SrZrBi2 (R-3m), (11-20) surface, 4.3 Å film
functional: optB88-vdW
remark: doubtful: it includes the strain energy of another functional's geometry
surface formation energy: 0.66 J/m²